With HSE06, we obtain for the KRbS(1 1 0) surface (Pnma) (10.6 Å thick film) a conduction band minimum below the vacuum level of 1.13 eV.
Calculations on the CsS2Sc(11-20) surface (P63/mmc) (5.7 Å thick film) with PBEsol yield a conduction band minimum below the vacuum level of 2.46 eV.
With HSE06, we obtain for the ordered Mg0.4Zn0.6S(1 0 0) surface (I-4m2) (5.8 Å thick film) a conduction band minimum below the vacuum level of 3.12 eV.
Calculations on a thin (001)-oriented layer of CaMgS2 (roughly 8 angstroms thick, using the ordered phase's crystallographic axes, outermost magnesium atoms replaced by cadmium) with PBEsol yield a conduction band minimum below the vacuum level of 2.97 eV.
With HSE12, we obtain for the (100) surface of MgCd2SSe2 (Imm2) (12.6 Å film) a conduction band minimum below the vacuum level of 3.75 eV.
With PBEsol, we obtain for the Si(1 0 0) surface (C2/m) (12.0 Å thick hydrogen-passivated film) a conduction band minimum below the vacuum level of 3.76 eV.
With HSEsol, we obtain for the ClCsF6(11-20) surface (R-3) (11.8 Å thick film) a conduction band minimum below the vacuum level of 4.31 eV.
Calculations on the Ag2F8PdSn(1 1 0) surface (P-1) (3.7 Å thick film) with vdW-DF2 yield a conduction band minimum below the vacuum level of 5.77 eV.
Calculations on the (100) surface of CdZnS2 (P-4m2) (9.8 Å film) with HSE06 yield a conduction band minimum below the vacuum level of 3.73 eV.
With N12-SX, we obtain for the (11-20) surface of Mg4ZnSe5 (R3m) (8.3 Å film) a conduction band minimum below the vacuum level of 2.94 eV.
Calculations on the Ag2Cr2S6Si(0 1 0) surface (C2/m) (10.2 Å thick film) with WC (remark: not the ground state) yield a conduction band minimum below the vacuum level of 4.55 eV.
Calculations on the (100) surface of KGdPdO3 (C2/m) (12.5 Å film) with r2SCAN yield a conduction band minimum below the vacuum level of 2.42 eV.